Simulation summary

When gaseous Si(SiH3)Cl2 (name: dichloro(silyl)silicon) is calculated with r²SCAN-D4//ωB97X-D3(BJ), the AIE is 7.39 eV. When gaseous WO2(OMe)2 (name: dimethoxodioxotungsten) is calculated with B2GP-PLYP-D3(BJ)//ωB97X-D3(BJ) (remark: not checked against measurements), the AIE is 10.15 eV, the adiabatic electron affinity (AEA) is 0.66 eV and the anion VDE is 1.86 eV. We ran ωB97M-V//ωB97X-D3(BJ) on gaseous PH2(tBu) (name: (tert-butyl)phosphine) (remark: not checked against measurements) and found that its AIE is 8.59 eV. We ran PBE0-D3(BJ)//ωB97X-D3(BJ) on gaseous Rh(O2CH)2 (name: bis(formato)rhodium) (remark: not checked against measurements; a ground state's spin is unsure) and found that its AIE is 9.23 eV. When gaseous BFBr2 (name: dibromofluoroborane) is calculated with r²SCAN-D4//ωB97X-D3(BJ), the AIE is 10.48 eV. We ran ωB97M-V//ωB97X-D3(BJ) on gaseous [GaBr3]2 (name: gallium tribromide dimer) (remark: not checked against measurements) and found that its AIE is 9.56 eV, its vertical electron affinity (VEA) is 0.92 eV, its adiabatic electron affinity (rearranged anion) is 2.42 eV and its vertical photodetachment energy of the anion in its rearranged form is 4.76 eV. When gaseous Al(iPr)2 (name: diisopropylaluminium) is calculated with ωB97M-V//ωB97X-D3(BJ), the AIE is 5.82 eV. When gaseous GeClBr3 (name: tribromochlorogermane) is calculated with r²SCAN-D4//ωB97X-D3(BJ) (remark: not checked against measurements), the AIE is 10.19 eV, the vertical electron affinity (VEA) is 1.30 eV, the adiabatic electron affinity (AEA) is 2.38 eV and the anion VDE is 3.46 eV. When gaseous CH3CHCl is calculated with ωB97M-V//ωB97X-D3(BJ) (remark: not checked against measurements), the AIE is 7.75 eV. When gaseous PtH (name: platinum monohydride) is calculated with PBE0-D3(BJ)//ωB97X-D3(BJ) (remark: not checked against measurements; includes a large, rough spin-orbit shift; the ion may have a lower form), the AIE is 9.44 eV. When gaseous MoCpCl(CO) (name: carbonylchloro(cyclopentadienyl)molybdenum) is calculated with PBE0-D3(BJ)//ωB97X-D3(BJ) (remark: not checked against measurements; a ground state's spin is unsure), the AIE is 6.94 eV. We ran ωB97M-V//ωB97X-D3(BJ) on gaseous BMeI (name: iodo(methyl)boron) and found that its AIE is 6.40 eV. When gaseous GaCl(NMe2)2 (name: chlorobis(dimethylamido)gallium) is calculated with r²SCAN-D4//ωB97X-D3(BJ) (remark: not checked against measurements), the AIE is 7.47 eV, the adiabatic electron affinity (AEA) is 0.78 eV and the anion VDE is 1.91 eV. We ran r²SCAN-D4//ωB97X-D3(BJ) on gaseous RuClBr2 (name: dibromochlororuthenium) (remark: not checked against measurements; a ground state's spin is unsure) and found that its AIE is 8.94 eV. When gaseous GeBr3I (name: tribromoiodogermane) is calculated with B2GP-PLYP-D3(BJ)//ωB97X-D3(BJ) (remark: not checked against measurements), the AIE is 9.68 eV and the adiabatic electron affinity (AEA) is 2.35 eV. When gaseous AlCl2(NMe2) (name: dichloro(dimethylamido)aluminium) is calculated with CCSD(T)//ωB97X-D3(BJ) (remark: not checked against measurements), the AIE is 8.52 eV, the adiabatic electron affinity (AEA) is 0.67 eV and the anion VDE is 1.76 eV. We ran ωB97M-V//ωB97X-D3(BJ) on gaseous (CH3)2CHNCNCH(CH3)2 (remark: not checked against measurements) and found that its AIE is 8.32 eV. We ran r²SCAN-D4//ωB97X-D3(BJ) on gaseous COCl2 (name: carbonyl chloride) and found that its AIE is 11.11 eV. When gaseous CF2ClCF2Cl (name: 1,2-dichlorotetrafluoroethane) is calculated with ωB97M-V//ωB97X-D3(BJ) (remark: not checked against measurements; DFT may falsely share the charge between the ion's pieces), the adiabatic ionization energy (the cation is much stretched) is 11.44 eV. We ran PBE0-D3(BJ)//ωB97X-D3(BJ) on gaseous ZnMeCl (name: chloro(methyl)zinc) (remark: not checked against measurements) and found that its AIE is 10.24 eV, its adiabatic electron affinity (AEA) is 0.20 eV and its anion VDE is 1.24 eV. When gaseous HfF3(PH3) (name: trifluoro(phosphine)hafnium) is calculated with ωB97M-V//ωB97X-D3(BJ) (remark: not checked against measurements), the AIE is 6.04 eV. We ran PBE0-D3(BJ)//ωB97X-D3(BJ) on gaseous InCl3(AsH3) (name: (arsine)trichloroindium) (remark: not checked against measurements; DFT may falsely share the charge between the ion's pieces) and found that its adiabatic ionisation energy (cation relaxes to weakly associated fragments) is 9.43 eV. We ran r²SCAN-D4//ωB97X-D3(BJ) on gaseous PN (name: phosphorus mononitride) (remark: not checked against measurements) and found that its AIE is 11.73 eV, its vertical electron affinity (VEA) is 0.26 eV, its adiabatic electron affinity (AEA) is 0.39 eV and its anion VDE is 0.43 eV. We ran ωB97M-V//ωB97X-D3(BJ) on gaseous FeMe(CO) (name: carbonyl(methyl)iron) (remark: not checked against measurements) and found that its AIE is 7.23 eV. When gaseous BMe(NMe2)2 (name: bis(dimethylamino)(methyl)borane) is calculated with ωB97M-V//ωB97X-D3(BJ) (remark: not checked against measurements), the AIE is 7.53 eV. When gaseous SnMe2(SMe) (name: (methanethiolato)dimethyltin) is calculated with ωB97M-V//ωB97X-D3(BJ) (remark: not checked against measurements), the AIE is 6.32 eV. We ran ωB97M-V//ωB97X-D3(BJ) on gaseous SiFClBr (name: bromochlorofluorosilyl radical) and found that its AIE is 7.93 eV. When gaseous Mo(CO)2 (name: dicarbonylmolybdenum) is calculated with B2GP-PLYP-D3(BJ)//ωB97X-D3(BJ) (remark: this method's mean absolute error is over its lab check's limit; a ground state's spin is unsure), the AIE is 7.12 eV. We ran ωB97M-V//ωB97X-D3(BJ) on gaseous YClI (name: chloroiodoyttrium) (remark: not checked against measurements) and found that its AIE is 6.52 eV. We ran CCSD(T)//ωB97X-D3(BJ) on gaseous NiPr2 (name: diisopropylaminyl radical) (remark: not checked against measurements) and found that its adiabatic ionization potential with rearrangement of the cation is 5.12 eV, its vertical electron affinity (VEA) is 0.55 eV and its anion VDE is 0.95 eV. We ran ωB97M-V//ωB97X-D3(BJ) on gaseous [CuBr]2 (name: copper monobromide dimer) (remark: not checked against measurements) and found that its AIE is 8.91 eV, its vertical electron affinity (VEA) is 0.50 eV, its adiabatic electron affinity (rearranged anion) is 1.44 eV and its vertical photodetachment energy of the anion in its rearranged form is 2.27 eV. When gaseous SiHFI2 (name: fluorodiiodosilane) is calculated with r²SCAN-D4//ωB97X-D3(BJ), the AIE is 9.37 eV.